1. FeCo6Pd (P3m1, no. 156): PET-OMat-S (machine-learned potential) cell volume per atom 11.6 A^3/atom
2. Ga3AlN3As (Pm, no. 6): DFT (r2SCAN) cell volume per atom 13.6 A^3/atom
3. ordered MgTe0.75S0.25 (Cm, no. 8): hybrid DFT (HSE06) mean nearest-neighbour (NN) distance of tellurium for a coordination number of 4 2.774 angstrom, mean nearest-neighbour (NN) distance of sulfur for a coordination number of 4 2.531 angstrom
4. TaV5W4 (P4/mmm, no. 123): r²SCAN+SOC computed band gap 0.00 eV
5. (1 0 0)-oriented α-yttrium sulfofluoride surface, 3.7 Å thin film: hybrid DFT (HSE06) VBM depth below vacuum 7.14 eV
6. BaLaTe2 (R3m, no. 160), point defect Sr(Ba), site fraction 1/7: MS-PBEl (remark: doubtful: it includes the strain energy of another functional's geometry) substitution energy E_sub 0.32 eV
7. CaZnAsCl, point defect Se(Cl) in a sheet, site fraction 1/8: PET-OMat-S (machine-learned potential) substitution energy E_sub 2.20 eV
8. BaMgPt2Al (I-4m2), (100) surface, 6.4 Å film: hybrid DFT (HSE06) N(E) within ~0.2 eV of EF 0.361 states/eV per atom